{"formula": "Mn₁₅O₁₆", "sg": "P4/mmm, #123", "xc": "r²SCAN+U", "density [g/cm^3]": 5.20, "energy relative to competing phases [meV/atom]": 16}
{"formula": "(110)-oriented BeAgNaSiS₄ surface", "sg": "Pc, #7", "xc": "DFT (r2SCAN)", "remark": "may be polar", "surface energy per unit area [J/m^2]": 0.36}
{"formula": "Mg3Ti4ReN8", "sg": "R-3m", "case": "(01-12) surface", "xc": "DFT (r2SCAN)", "surface energy per unit area [J/m^2]": 1.22}
{"formula": "TaNiPd2", "sg": "I4/mmm", "case": "neutral Ni vacancy", "xc": "DFT (r2SCAN)", "M_tot(with vacancy) − M_tot(pristine) [μB]": 0.00}
{"formula": "WCu₂Te₄", "sg": "I4̄2m, #121", "xc": "r²SCAN+rVV10", "E_f [eV per atom]": -0.06}
{"formula": "HfRu₂Ge", "sg": "Fm3̄m, #225", "case": "elements: metals", "xc": "DFT (r2SCAN)", "lowest antisite pair formation energy [eV]": 1.35}
{"formula": "Li2Cd2S3", "sg": "R-3m", "xc": "r²SCAN+rVV10", "density [g/cm^3]": 4.44, "energy relative to competing phases [meV/atom]": 33, "cohesive energy of the solid [eV per atom]": 3.23}
{"formula": "CoGe₂", "sg": "Fm3̄m, #225", "case": "As in dilute solid solution", "xc": "DFT (r2SCAN)", "arsenic heat of solution [eV]": -0.15, "solution energy of As referenced to its chemical potential at saturation [eV]": 0.16, "As solute misfit volume ΔV [Å³]": 0.7, "solution enthalpy difference (at saturation minus from the element) [eV]": 0.31}